Computed values

- trigonal Ga3 In1 Sb2 (space group P3̄m1, no. 164): DFT-PBEsol (remark: doubtful: the cell and its end members may not have kept one structure) mixing enthalpy with respect to P63/mmc In₂Sb and P63/mmc Ga₂Sb -0.630 meV per atom